DFT results

Calculations on a Sc-on-C substitution in zinc-blende silicon carbide (charge state +1, off-site Sc (interstitial–vacancy-like), free-carrier scattering neglected, defect concentration 1×10²⁰ cm⁻³) with PBEsol (partly with r²SCAN force constants) + T-matrix and Boltzmann transport (remark: the same calculation in r2SCAN missed its lab check on dopants that give free carriers; the defect's scattering is probably a little low; may not be converged in the phonon mesh; from a small supercell, whose images affect the defect strongly) yield a lattice thermal conductivity (LTC) at T = 200 K of 255 W/(m K), a lattice thermal conductivity (LTC) at T = 400 K of 136 W/(m K) and a lattice thermal conductivity (LTC) at T = 600 K of 97.7 W/(m K).